Simulation summary

formula  symmetry  system  functional  heat of solution of Sb [eV]  heat of solution of Sb at saturation [eV]  change of volume by one atom of Sb [Å³]
beta-Nb<sub>2</sub>C  -  Sb as a dilute alloying solute  r2SCAN  3.45  4.26  3.0
ordered Hf<sub>0.8</sub>Zr<sub>0.2</sub>C  I4/m  Sb as a dilute alloying solute  r2SCAN  4.48  4.64  21.6
Fe<sub>3</sub>Ir<sub>2</sub>  C2/m  Sb as a dilute alloying solute  r2SCAN  0.82  1.33  8.4
Fe<sub>5</sub>Ir<sub>4</sub>  I4/mmm  Sb as a dilute alloying solute  r2SCAN  0.43  0.95  5.6
Nb<sub>2</sub>V<sub>2</sub>C<sub>3</sub>  C2/m  Sb as a dilute alloying solute  r2SCAN  5.34  5.67  4.3
Hf2MoC3  P-3m1  dilute Sb solute  r2SCAN  3.93  3.93  6.8
Zr2CN  R-3m  dilute Sb solute  r2SCAN  4.22  4.22  5.4
Zr<sub>3</sub>Ru<sub>4</sub>Ga  P4/mmm  Sb as a dilute alloying solute  r2SCAN  -0.99  -0.04  -2.4